Simulation summary

DFT-r2SCAN run on willemite-type zinc orthogermanate, -3% [0001] uniaxial strain finished: lowest optical-branch frequency at the BZ center (negative for an imaginary mode) = 64.52 cm⁻¹